formula; case; method; remark; result
(001)-oriented rock-salt MgO/CaO superlattice; 2/2 periodicity in cation planes, stress-free P4/nmm structure, pseudocubic frame with a ≤ b; LDA; the same calculation in r2SCAN+rVV10 missed its lab check; "soft-mode frequency along a 141 cm-1; soft-mode frequency along b 141 cm-1; soft-mode frequency along c 301 cm-1; soft-mode share of the ionic permittivity along a 0.87; soft-mode share of the ionic permittivity along b 0.87; soft-mode share of the ionic permittivity along c 0.27"
anatase TiO2 with 1 Zn for Ti and 2 interstitial H in 8 formula units; lowest arrangement found, stress-free, space group P1, the ideal anatase cell's axes a ≤ b; r²SCAN+rVV10; "this method missed its lab check; the cell is polar, so this may be a frozen ferroelectric's response"; "soft-mode frequency along a 74 cm-1; soft-mode frequency along b 77 cm-1; soft-mode frequency along c 294 cm-1; soft-mode share of the ionic permittivity along a 0.17; soft-mode share of the ionic permittivity along b 0.13; soft-mode share of the ionic permittivity along c 0.46"
12-formula-unit rutile TiO₂ cell containing 3 Sc in place of Ti and 1 more in interstitial positions; lowest in energy of the arrangements tried, relaxed to σij = 0, P1 space group, indexed on the ideal rutile cell with a ≤ b; PBEsol; "the same calculation in r2SCAN+rVV10 missed its lab check; the rutile cell can't hold a distortion that may lower it; undoped rutile TiO2 comes out much too soft"; "soft-mode frequency along a 88 cm-1; soft-mode frequency along b 200 cm-1; soft-mode frequency along c 72 cm-1; soft-mode share of the ionic permittivity along a 0.11; soft-mode share of the ionic permittivity along b 0.17; soft-mode share of the ionic permittivity along c 0.22"
TiO₂/ZrO₂ superlattice (anatase structure, (001) orientation); 3 and 1 cation planes in turn, stress-free, space group P21, the ideal anatase cell's axes a ≤ b; LDA; "the same calculation in r2SCAN+rVV10 missed its lab check; the cell is polar, so this may be a frozen ferroelectric's response"; "soft-mode frequency along a 64 cm-1; soft-mode frequency along b 64 cm-1; soft-mode frequency along c 341 cm-1; soft-mode share of the ionic permittivity along a 0.13; soft-mode share of the ionic permittivity along b 0.13; soft-mode share of the ionic permittivity along c 0.30"
Ruddlesden-Popper phase Sr₅Ti₄O₁₃; (001) film at +0.5% biaxial strain, space group Ccc2, the ideal Ruddlesden-Popper cell's axes a ≤ b; r²SCAN+rVV10; "this method missed its lab check; functionals disagree on whether it's polar; the cell is polar, so this may be a frozen ferroelectric's response; its symmetry isn't settled; r2SCAN+rVV10 missed a lab check of how strain shifts anatase's soft mode"; "soft-mode frequency along a 43 cm-1; soft-mode frequency along b 43 cm-1; soft-mode frequency along c 172 cm-1; soft-mode share of the ionic permittivity along a 0.54; soft-mode share of the ionic permittivity along b 0.54; soft-mode share of the ionic permittivity along c 0.12"
4-formula-unit perovskite SrTiO₃ cell containing 1 Y in place of Ti and 1 H on interstitial sites; stress-free P1 cell, most stable ordering found, pseudocubic frame with a ≤ b ≤ c; PBEsol; "the same calculation in r2SCAN+rVV10 missed its lab check; the cell is polar, so this may be a frozen ferroelectric's response; omits the quantum motion that keeps real SrTiO3 non-polar"; "soft-mode frequency along a 90 cm-1; soft-mode frequency along b 110 cm-1; soft-mode frequency along c 166 cm-1; soft-mode share of the ionic permittivity along a 0.23; soft-mode share of the ionic permittivity along b 0.39; soft-mode share of the ionic permittivity along c 0.17"
Ruddlesden-Popper phase Ba₃Sn₂O₇; fully relaxed, space group I4/mmm, axes of the ideal Ruddlesden-Popper cell with a ≤ b; r²SCAN+rVV10; this method missed its lab check; "soft-mode frequency along a 131 cm-1; soft-mode frequency along b 131 cm-1; soft-mode frequency along c 150 cm-1; soft-mode share of the ionic permittivity along a 0.20; soft-mode share of the ionic permittivity along b 0.20; soft-mode share of the ionic permittivity along c 0.43"
Al-substituted rutile TiO₂ with interstitial hydrogen (8-f.u. supercell, 1 Al_Ti, 1 H_i); (101) film strained to lattice-match MoO₂, minimum-energy configuration among those sampled, P1 space group, ideal rutile coordinate system; LDA; "the same calculation in r2SCAN+rVV10 missed its lab check; for one orientation of the dopants; the cell is polar, so this may be a frozen ferroelectric's response; r2SCAN+rVV10 missed a lab check of how strain shifts anatase's soft mode; undoped rutile TiO2 comes out much too soft"; "soft-mode frequency along a 70 cm-1; soft-mode frequency along b 169 cm-1; soft-mode frequency along c 70 cm-1; soft-mode share of the ionic permittivity along a 0.15; soft-mode share of the ionic permittivity along b 0.35; soft-mode share of the ionic permittivity along c 0.11"
rutile TiO2 with 1 Bi for Ti and 1 interstitial H in 8 formula units; lowest arrangement found, stress-free, space group P1, the ideal rutile cell's axes a ≤ b; PBEsol; "the same calculation in r2SCAN+rVV10 missed its lab check; the cell is polar, so this may be a frozen ferroelectric's response; undoped rutile TiO2 comes out much too soft"; "soft-mode frequency along a 197 cm-1; soft-mode frequency along b 197 cm-1; soft-mode frequency along c 107 cm-1; soft-mode share of the ionic permittivity along a 0.21; soft-mode share of the ionic permittivity along b 0.16; soft-mode share of the ionic permittivity along c 0.23"
anatase-phase TiO₂ in which hafnium replaces 2 of the titanium atoms in 8 formula units; single stress-free SQS cell, C2/m, axes as in undistorted anatase, a ≤ b; LDA; "the same calculation in r2SCAN+rVV10 missed its lab check; functionals give different space groups"; "soft-mode frequency along a 116 cm-1; soft-mode frequency along b 53 cm-1; soft-mode frequency along c 317 cm-1; soft-mode share of the ionic permittivity along a 0.53; soft-mode share of the ionic permittivity along b 0.10; soft-mode share of the ionic permittivity along c 0.55"
CaTiO₃ in the perovskite structure with 1 Y and 1 F substituting for Ti and O, respectively, per 8 f.u.; stress-free P1 cell, most stable ordering found, pseudocubic frame with a ≤ b ≤ c; r²SCAN+rVV10; "this method missed its lab check; the cell is polar, so this may be a frozen ferroelectric's response"; "soft-mode frequency along a 94 cm-1; soft-mode frequency along b 102 cm-1; soft-mode frequency along c 97 cm-1; soft-mode share of the ionic permittivity along a 0.10; soft-mode share of the ionic permittivity along b 0.14; soft-mode share of the ionic permittivity along c 0.20"
8-formula-unit perovskite SrTiO₃ cell containing 1 Y in place of Ti and 1 H on interstitial sites; stress-free P1 cell, most stable ordering found, pseudocubic frame with a ≤ b ≤ c; r²SCAN+rVV10; "this method missed its lab check; the cell is polar, so this may be a frozen ferroelectric's response; omits the quantum motion that keeps real SrTiO3 non-polar"; "soft-mode frequency along a 194 cm-1; soft-mode frequency along b 128 cm-1; soft-mode frequency along c 51 cm-1; soft-mode share of the ionic permittivity along a 0.18; soft-mode share of the ionic permittivity along b 0.16; soft-mode share of the ionic permittivity along c 0.19"
B1 MgO with 3 substitutional Be on the Mg sublattice per 16-formula-unit supercell; stress-free P1 structure, one SQS configuration, axes of the pseudocubic cell with a ≤ b ≤ c; r²SCAN+rVV10; this method missed its lab check; "soft-mode frequency along a 349 cm-1; soft-mode frequency along b 415 cm-1; soft-mode frequency along c 440 cm-1; soft-mode share of the ionic permittivity along a 0.08; soft-mode share of the ionic permittivity along b 0.22; soft-mode share of the ionic permittivity along c 0.11"
rutile-structured TiO₂; (111) film strained to 25% of the lattice mismatch with RuO₂, space group C2/m, ideal rutile axes with a ≤ b; LDA; "the same calculation in r2SCAN+rVV10 missed its lab check; r2SCAN+rVV10 missed a lab check of how strain shifts anatase's soft mode; undoped rutile TiO2 comes out much too soft"; "soft-mode frequency along a 109 cm-1; soft-mode frequency along b 109 cm-1; soft-mode frequency along c 87 cm-1; soft-mode share of the ionic permittivity along a 0.64; soft-mode share of the ionic permittivity along b 0.64; soft-mode share of the ionic permittivity along c 0.28"
anatase-phase TiO₂ in which tellurium replaces 1 of the titanium atoms in 16 formula units; stress-free, space group C2, the ideal anatase cell's axes a ≤ b; r²SCAN+rVV10; "this method missed its lab check; functionals give different space groups"; "soft-mode frequency along a 234 cm-1; soft-mode frequency along b 234 cm-1; soft-mode frequency along c 53 cm-1"
perovskite CaTiO3 with 2 Ta for Ti and 1 Ca vacancy in 8 formula units; lowest arrangement found, stress-free, space group P1, pseudocubic axes a ≤ b ≤ c; r²SCAN+rVV10; "this method missed its lab check; the cell is polar, so this may be a frozen ferroelectric's response"; "soft-mode frequency along a 82 cm-1; soft-mode frequency along b 109 cm-1; soft-mode frequency along c 217 cm-1; soft-mode share of the ionic permittivity along a 0.14; soft-mode share of the ionic permittivity along b 0.16; soft-mode share of the ionic permittivity along c 0.10"
perovskite SrTiO3; (110) film at -1% biaxial strain, space group Cm, pseudocubic axes a ≤ b; PBEsol; "the same calculation in r2SCAN+rVV10 missed its lab check; functionals disagree on whether it's polar; the cell is polar, so this may be a frozen ferroelectric's response; its symmetry isn't settled; r2SCAN+rVV10 missed a lab check of how strain shifts anatase's soft mode; omits the quantum motion that keeps real SrTiO3 non-polar"; "soft-mode frequency along a 25 cm-1; soft-mode frequency along b 25 cm-1; soft-mode frequency along c 77 cm-1; soft-mode share of the ionic permittivity along a 0.63; soft-mode share of the ionic permittivity along b 0.65; soft-mode share of the ionic permittivity along c 0.98"
rutile TiO₂–ZrO₂ with (100) superlattice ordering; stress-free P2 phase, 1/3 cation-plane repeat, a, b, c directions of ideal rutile; PBEsol; "the same calculation in r2SCAN+rVV10 missed its lab check; the cell is polar, so this may be a frozen ferroelectric's response; undoped rutile TiO2 comes out much too soft"; "soft-mode frequency along a 182 cm-1; soft-mode frequency along b 151 cm-1; soft-mode frequency along c 161 cm-1; soft-mode share of the ionic permittivity along a 0.25; soft-mode share of the ionic permittivity along b 0.17; soft-mode share of the ionic permittivity along c 0.10"
perovskite SrTiO₃:Y,Ta (1 Y_Ti + 1 Ta_Ti per 4 f.u.); stress-free P1 cell, most stable ordering found, pseudocubic frame with a ≤ b ≤ c; PBEsol; "the same calculation in r2SCAN+rVV10 missed its lab check; the cell is polar, so this may be a frozen ferroelectric's response; omits the quantum motion that keeps real SrTiO3 non-polar"; "soft-mode frequency along a 66 cm-1; soft-mode frequency along b 157 cm-1; soft-mode frequency along c 88 cm-1; soft-mode share of the ionic permittivity along a 0.24; soft-mode share of the ionic permittivity along b 0.12; soft-mode share of the ionic permittivity along c 0.10"
anatase TiO₂ with 1 Ti replaced by Mg plus 1 Mg interstitial per 8 f.u.; space group P1, fully optimized lattice, most stable atomic arrangement found, axes referred to ideal anatase with a ≤ b; PBEsol; "the same calculation in r2SCAN+rVV10 missed its lab check; the cell is polar, so this may be a frozen ferroelectric's response"; "soft-mode frequency along a 138 cm-1; soft-mode frequency along b 187 cm-1; soft-mode frequency along c 361 cm-1; soft-mode share of the ionic permittivity along a 0.11; soft-mode share of the ionic permittivity along b 0.35; soft-mode share of the ionic permittivity along c 0.09"
rutile TiO₂ codoped with 1 Al_Ti and 1 P_Ti per 8 f.u.; lowest in energy of the arrangements tried, relaxed to σij = 0, P1 space group, indexed on the ideal rutile cell with a ≤ b; r²SCAN+rVV10; "this method missed its lab check; the cell is polar, so this may be a frozen ferroelectric's response; undoped rutile TiO2 comes out much too soft"; "soft-mode frequency along a 107 cm-1; soft-mode frequency along b 142 cm-1; soft-mode frequency along c 154 cm-1; soft-mode share of the ionic permittivity along a 0.17; soft-mode share of the ionic permittivity along b 0.14; soft-mode share of the ionic permittivity along c 0.24"
perovskite SmScO3; stress-free, space group Pnma, pseudocubic axes a ≤ b ≤ c; PBEsol; the same calculation in r2SCAN+rVV10 missed its lab check; "soft-mode frequency along a 139 cm-1; soft-mode frequency along b 167 cm-1; soft-mode frequency along c 167 cm-1; soft-mode share of the ionic permittivity along a 0.56; soft-mode share of the ionic permittivity along b 0.28; soft-mode share of the ionic permittivity along c 0.28"
Ruddlesden-Popper phase Ca₃Ti₂O₇; (001) film at -2% biaxial strain, space group Cmc21, the ideal Ruddlesden-Popper cell's axes a ≤ b; LDA; "the same calculation in r2SCAN+rVV10 missed its lab check; the cell is polar, so this may be a frozen ferroelectric's response; r2SCAN+rVV10 missed a lab check of how strain shifts anatase's soft mode"; "soft-mode frequency along a 118 cm-1; soft-mode frequency along b 118 cm-1; soft-mode frequency along c 229 cm-1; soft-mode share of the ionic permittivity along a 0.13; soft-mode share of the ionic permittivity along b 0.13; soft-mode share of the ionic permittivity along c 0.14"
Al-substituted rutile TiO₂ (16-f.u. supercell, 2 Al_Ti, 1 oxygen vacancy); (100) film strained to lattice-match RuO₂, minimum-energy configuration among those sampled, P1 space group, ideal rutile coordinate system; PBEsol; "the same calculation in r2SCAN+rVV10 missed its lab check; the rutile cell can't hold a distortion that may lower it; the cell is polar, so this may be a frozen ferroelectric's response; r2SCAN+rVV10 missed a lab check of how strain shifts anatase's soft mode; undoped rutile TiO2 comes out much too soft"; "soft-mode frequency along a 54 cm-1; soft-mode frequency along b 54 cm-1; soft-mode frequency along c 80 cm-1; soft-mode share of the ionic permittivity along a 0.16; soft-mode share of the ionic permittivity along b 0.16; soft-mode share of the ionic permittivity along c 0.49"
rutile TiO₂ codoped with 1 Al_Ti and 1 Ta_Ti per 8 f.u.; (001) epilayer, 0% biaxial strain, most stable atomic arrangement identified, sp. gr. Cm, ideal rutile crystal axes chosen so that a ≤ b; PBEsol; "the same calculation in r2SCAN+rVV10 missed its lab check; the cell is polar, so this may be a frozen ferroelectric's response; r2SCAN+rVV10 missed a lab check of how strain shifts anatase's soft mode; undoped rutile TiO2 comes out much too soft"; "soft-mode frequency along a 80 cm-1; soft-mode frequency along b 80 cm-1; soft-mode frequency along c 111 cm-1; soft-mode share of the ionic permittivity along a 0.13; soft-mode share of the ionic permittivity along b 0.13; soft-mode share of the ionic permittivity along c 0.17"
SrHfO₃ in the perovskite structure with 1 Y and 1 F substituting for Hf and O, respectively, per 8 f.u.; stress-free P1 cell, most stable ordering found, pseudocubic frame with a ≤ b ≤ c; r²SCAN+rVV10; this method missed its lab check; "soft-mode frequency along a 128 cm-1; soft-mode frequency along b 206 cm-1; soft-mode frequency along c 137 cm-1; soft-mode share of the ionic permittivity along a 0.16; soft-mode share of the ionic permittivity along b 0.09; soft-mode share of the ionic permittivity along c 0.13"
LaYO₃ perovskite; orthorhombic Pnma, fully relaxed, pseudocubic setting with a ≤ b ≤ c; PBEsol; the same calculation in r2SCAN+rVV10 missed its lab check; "soft-mode frequency along a 75 cm-1; soft-mode frequency along b 75 cm-1; soft-mode frequency along c 61 cm-1; soft-mode share of the ionic permittivity along a 0.10; soft-mode share of the ionic permittivity along b 0.10; soft-mode share of the ionic permittivity along c 0.82"
rutile TiO₂ codoped with 2 Sc_Ti and 2 Sb_Ti per 8 f.u.; most favorable arrangement found, cell and ions relaxed, space group C2/m, axes referred to ideal rutile, a ≤ b; r²SCAN+rVV10; "this method missed its lab check; undoped rutile TiO2 comes out much too soft"; "soft-mode frequency along a 117 cm-1; soft-mode frequency along b 117 cm-1; soft-mode frequency along c 270 cm-1; soft-mode share of the ionic permittivity along a 0.11; soft-mode share of the ionic permittivity along b 0.11; soft-mode share of the ionic permittivity along c 0.11"
perovskite-phase BaZrO₃ with Ca occupying 2 of the Ba sites in 8 formula units; orthorhombic Pmm2, single special quasirandom structure, stress-free, pseudocubic axes a ≤ b ≤ c; LDA; "the same calculation in r2SCAN+rVV10 missed its lab check; the perovskite cell's tilts and polarity may come from its cation order; the cell is polar, so this may be a frozen ferroelectric's response"; "soft-mode frequency along a 59 cm-1; soft-mode frequency along b 144 cm-1; soft-mode frequency along c 83 cm-1; soft-mode share of the ionic permittivity along a 0.25; soft-mode share of the ionic permittivity along b 0.24; soft-mode share of the ionic permittivity along c 0.19"
Ga-substituted rutile TiO₂ (8-f.u. supercell, 2 Ga_Ti, 1 oxygen vacancy); lowest in energy of the arrangements tried, relaxed to σij = 0, P1 space group, indexed on the ideal rutile cell with a ≤ b; PBEsol; "the same calculation in r2SCAN+rVV10 missed its lab check; functionals disagree on whether it's polar; the cell is polar, so this may be a frozen ferroelectric's response; undoped rutile TiO2 comes out much too soft"; "soft-mode frequency along a 62 cm-1; soft-mode frequency along b 62 cm-1; soft-mode frequency along c 135 cm-1; soft-mode share of the ionic permittivity along a 0.17; soft-mode share of the ionic permittivity along b 0.35; soft-mode share of the ionic permittivity along c 0.21"
rutile TiO₂–SnO₂ with (101) superlattice ordering; fully relaxed P21/c cell, 2/1 cation-plane repeat, ideal rutile coordinate system; r²SCAN+rVV10; "this method missed its lab check; the rutile cell can't hold a distortion that may lower it; undoped rutile TiO2 comes out much too soft"; "soft-mode frequency along a 166 cm-1; soft-mode frequency along b 123 cm-1; soft-mode frequency along c 328 cm-1; soft-mode share of the ionic permittivity along a 0.38; soft-mode share of the ionic permittivity along b 0.57; soft-mode share of the ionic permittivity along c 0.21"
anatase TiO2 with 2 Sn for Ti in 8 formula units; one quasi-random cell, stress-free, space group C2/m, the ideal anatase cell's axes a ≤ b; LDA; the same calculation in r2SCAN+rVV10 missed its lab check; "soft-mode frequency along a 139 cm-1; soft-mode frequency along b 54 cm-1; soft-mode frequency along c 323 cm-1; soft-mode share of the ionic permittivity along a 0.46; soft-mode share of the ionic permittivity along b 0.12; soft-mode share of the ionic permittivity along c 0.35"